Computed values

formula; system; method; ΔPE at 2.12 fs [eV]; ΔPE at 4.94 fs [eV]; ΔPE at 9.27 fs [eV]; ΔPE at 15.63 fs [eV]
HCl-modified H-Si(111) (originally one H on each top Si, 2.6 HCl/nm² added); recoil ejection of H from the surface, kick along the outward normal to the H atom, which has 1 H-Si bond to the surface and lies 0.70 Å below the highest atom, 1.15 nm² cell at 0 K, one trajectory after a recoil of 3.776 eV; r2SCAN molecular dynamics; 1.16; 2.60; 3.23; 3.48